Formula  System  Functional  Remark  Result
a Si dangling bond (backed by two N and one O) with added F near the interface of Si4O5N2 on Si(001)  1.9 Å into the amorphous Si4O5N2 from interface 1  HISS  one site in one model; the site was built around H, so may be tight; a lower structure may be missing; not checked against measurements  E(products) − E(reactants) for passivation by atom exchange with molecular F2, with ε_F at silicon midgap -5.61 eV; energy of passivation by HF with elimination of 1/2 H2 (E_F midway between the Si VBM and CBM, negative if exothermic) -2.57 eV
O vacancy with added 2 F near the interface of orthorhombic Hf0.5Zr0.5O2(100) on amorphous SiO2  offset 0.7 Å from interface no. 1 toward the interior of the orthorhombic Hf0.5Zr0.5O2  HSE06 hybrid DFT  one site in one model; not checked against measurements  passivation reaction energy (negative if exothermic) exchanging atoms with F2 molecules (Fermi level at mid-gap of orthorhombic Hf0.5Zr0.5O2) -6.14 eV; passivation reaction energy (negative if exothermic) from 2 HF, releasing H2 (Fermi level at mid-gap of orthorhombic Hf0.5Zr0.5O2) -0.33 eV
an O vacancy with added F near the interface of amorphous HfO2 on amorphous InGa3Zn2O8  1.4 Å into the amorphous InGa3Zn2O8 from interface 1  HISS  one site in one model; includes a wider rearrangement of the stack; a lower structure may be missing; not checked against measurements  ΔE of the passivation reaction with F2 molecules as reference, E_F = midgap of a-InGa3Zn2O8 (ΔE < 0 exothermic) -2.21 eV; reaction energy of passivation by HF with release of 1/2 H2, Fermi level at midgap of amorphous InGa3Zn2O8 (negative = exothermic) 0.83 eV
V_O–2F complex near the a-SiO2/a-InGaZnO4 interface in model 2  1.8 Å into the a-SiO2 from interface 2  HSE06 hybrid DFT  one site in one model; not checked against measurements  ΔE of the passivation reaction with F2 molecules as reference, E_F = midgap of a-InGaZnO4 (ΔE < 0 exothermic) -5.02 eV; passivation reaction energy ΔE (reactants 2 HF, product H2, negative if exothermic), E_F at amorphous InGaZnO4 midgap 0.79 eV
F-decorated O vacancy close to the interface of Al2O3 on Si(001)  0.2 Å into the amorphous Al2O3 from interface 1, the upper (001) face of Si against Al2O3  r2SCAN meta-GGA  one site in one model; not checked against measurements  E(products) − E(reactants) for passivation by atom exchange with molecular F2, with ε_F at silicon midgap -3.59 eV; energy of passivation by HF with elimination of 1/2 H2 (E_F midway between the Si VBM and CBM, negative if exothermic) -0.77 eV
O vacancy with added F near the amorphous Al2O3/amorphous InGaZnO4 interface  1.2 Å into the a-Al2O3 from interface 1  HSE06 hybrid DFT  one site in one model; includes a wider rearrangement of the stack; a lower structure may be missing; not checked against measurements  ΔE of the passivation reaction with F2 molecules as reference, E_F = midgap of a-InGaZnO4 (ΔE < 0 exothermic) -2.49 eV; reaction energy of passivation by HF with release of 1/2 H2, Fermi level at midgap of amorphous InGaZnO4 (negative = exothermic) 0.42 eV
Ga dangling bond (backed by three N) with added F near the interface of SiO2 on the polar faces of Al0.25Ga0.75N  depth 0.6 Å in Al0.25Ga0.75N from interface 1 between metal-polar (0001) Al0.25Ga0.75N and SiO2  HISS  one site in one model; the site was built around H, so may be tight; a lower structure may be missing; the passivant also bonds to other atoms; not checked against measurements  energy of reaction for passivation, with the atomic chemical potential fixed by F2 molecules and E_F at the centre of the Al0.25Ga0.75N band gap (negative if energy is released) -3.57 eV; passivation reaction energy (negative if exothermic) from HF, releasing 1/2 H2 (Fermi level at mid-gap of Al0.25Ga0.75N) -0.52 eV
defect complex V_O + 2 F near the heterointerface of an amorphous Al2O3 film on amorphous In3GaZn2O8  5.2 Å into the a-Al2O3 from interface 1  HSE06 hybrid DFT  one site in one model; a nearby site is lower; a lower state of another sort isn't counted; a lower structure may be missing; not checked against measurements  ΔE of the passivation reaction with F2 molecules as reference, E_F = midgap of a-In3GaZn2O8 (ΔE < 0 exothermic) -5.55 eV; passivation reaction energy ΔE (reactants 2 HF, product H2, negative if exothermic), E_F at amorphous In3GaZn2O8 midgap 0.26 eV
Si dangling bond (backed by two Si and one O) with added F near the interface of HfO2/nitrided SiO2 on Si(001)  in the silicon layer, 0.4 Å away from interface 4 with SiO2, bottom (001) face  HSE06 hybrid DFT  one site in one model; the site was built around H, so may be tight; a lower structure may be missing; not checked against measurements  E(products) − E(reactants) for passivation by atom exchange with molecular F2, with ε_F at silicon midgap -5.41 eV; energy of passivation by HF with elimination of 1/2 H2 (E_F midway between the Si VBM and CBM, negative if exothermic) -2.51 eV
O vacancy with added F near the amorphous HfO2/amorphous SiO2 interface  0.3 Å into the a-HfO2 from interface 1  r2SCAN meta-GGA  one site in one model; a lower structure may be missing; its depth differs with its charge; not checked against measurements  ΔE of the passivation reaction with F2 molecules as reference, E_F = midgap of a-HfO2 (ΔE < 0 exothermic) -5.35 eV; reaction energy of passivation by HF with release of 1/2 H2, Fermi level at midgap of amorphous HfO2 (negative = exothermic) -2.53 eV
oxygen vacancy complexed with 2 F in the vicinity of the interface of amorphous Al2O3 with bixbyite-type In2O3(001)  0.1 Å into the a-Al2O3 from interface 1  r2SCAN meta-GGA  one site in one model; a nearby site is lower; a lower state of another sort isn't counted; a lower structure may be missing; not checked against measurements  passivation reaction energy with respect to F2 molecules, with the Fermi level at midgap of bixbyite In2O3 (negative = exothermic) -6.01 eV; passivation reaction energy (negative if exothermic) from 2 HF, releasing H2 (Fermi level at mid-gap of bixbyite In2O3) -0.38 eV
undercoordinated Si site (three C neighbors, one dangling bond) to which F has been added near the boundary between SiO2 and the polar planes of 4H-SiC (model 3)  0.7 Å inside 4H-SiC from interface 1, SiO2/4H-SiC on the (0001) Si face  HSE06 hybrid DFT  one site in one model; the site was built around H, so may be tight; a lower structure may be missing; not checked against measurements  energy change on passivation with the atomic chemical potential set by F2 molecules and the Fermi level at the center of the 4H-SiC bandgap (negative if energy is released) -5.69 eV; passivation reaction energy (negative if exothermic) from HF, releasing 1/2 H2 (Fermi level at mid-gap of 4H-SiC) -2.79 eV
O vacancy with added F near the amorphous HfO2/amorphous InGaZn4O7 interface  1.8 Å into the a-HfO2 from interface 1  HISS  one site in one model; the defect moves or rebonds away from this site; a lower structure may be missing; not checked against measurements  ΔE of the passivation reaction with F2 molecules as reference, E_F = midgap of a-InGaZn4O7 (ΔE < 0 exothermic) -2.11 eV; reaction energy of passivation by HF with release of 1/2 H2, Fermi level at midgap of amorphous InGaZn4O7 (negative = exothermic) 0.93 eV
regular Si-Si bond with added F near the interface of nitrided SiO2 on Si(001)  1.2 angstroms inside the silicon from interface 1  HISS  one site in one model; not checked against measurements  E(products) − E(reactants) for passivation by atom exchange with molecular F2, with ε_F at silicon midgap -3.65 eV; energy of passivation by HF with elimination of 1/2 H2 (E_F midway between the Si VBM and CBM, negative if exothermic) -0.61 eV
an O vacancy with added 2 F near the interface of amorphous HfO2 on amorphous InGaZnO4  0.0 Å into the amorphous HfO2 from interface 1  HSE06 hybrid DFT  one site in one model; includes a wider rearrangement of the stack; a lower structure may be missing; not checked against measurements  ΔE of the passivation reaction with F2 molecules as reference, E_F = midgap of a-InGaZnO4 (ΔE < 0 exothermic) -4.36 eV; passivation reaction energy ΔE (reactants 2 HF, product H2, negative if exothermic), E_F at amorphous InGaZnO4 midgap 1.45 eV
O vacancy with added F near the amorphous HfO2/amorphous In3GaZn2O8 interface  6.4 Å into the a-In3GaZn2O8 from interface 1  r2SCAN meta-GGA  one site in one model; a lower structure may be missing; not checked against measurements  ΔE of the passivation reaction with F2 molecules as reference, E_F = midgap of a-In3GaZn2O8 (ΔE < 0 exothermic) -3.15 eV; reaction energy of passivation by HF with release of 1/2 H2, Fermi level at midgap of amorphous In3GaZn2O8 (negative = exothermic) -0.34 eV
an As dangling bond (backed by one Al, one Ga and one In) with added F near the interface of Al2O3 on As-terminated In0.5Ga0.5As(001)  1.1 Å into the In0.5Ga0.5As from interface 1, the upper As-terminated (001) face of In0.5Ga0.5As against Al2O3  r2SCAN meta-GGA  one site in one model; the site was built around H, so may be tight; a lower structure may be missing; the passivant doesn't stay bonded at the defect; the defect moves or rebonds away from this site; not checked against measurements  energy of reaction for passivation, with the atomic chemical potential fixed by F2 molecules and E_F at the centre of the In0.5Ga0.5As band gap (negative if energy is released) -4.55 eV; passivation reaction energy (negative if exothermic) from HF, releasing 1/2 H2 (Fermi level at mid-gap of In0.5Ga0.5As) -1.73 eV
a Si dangling bond (backed by two Si and one O) with added F near the interface of HfO2 on Si(001)  0.6 Å into the Si from interface 2, the lower (001) face of Si against HfO2  r2SCAN meta-GGA  one site in one model; the site was built around H, so may be tight; a lower structure may be missing; not checked against measurements  E(products) − E(reactants) for passivation by atom exchange with molecular F2, with ε_F at silicon midgap -5.47 eV; energy of passivation by HF with elimination of 1/2 H2 (E_F midway between the Si VBM and CBM, negative if exothermic) -2.65 eV
Ge dangling bond (backed by three Ge) with added F near the interface of nitrided GeO2 on Ge(001)  0.9 angstroms inside the germanium from interface 1  HISS  one site in one model; the site was built around H, so may be tight; a lower structure may be missing; not checked against measurements  E(products) − E(reactants) for passivation by atom exchange with molecular F2, with ε_F at germanium midgap -3.50 eV; energy of passivation by HF with elimination of 1/2 H2 (E_F midway between the Ge VBM and CBM, negative if exothermic) -0.46 eV
defect complex V_O + 2 F near the heterointerface of an amorphous Al2O3 film on amorphous SiO2  0.6 Å into the a-Al2O3 from interface 1  HISS  one site in one model; a lower structure may be missing; not checked against measurements  ΔE of the passivation reaction with F2 molecules as reference, E_F = midgap of a-Al2O3 (ΔE < 0 exothermic) -9.15 eV; passivation reaction energy ΔE (reactants 2 HF, product H2, negative if exothermic), E_F at amorphous Al2O3 midgap -3.07 eV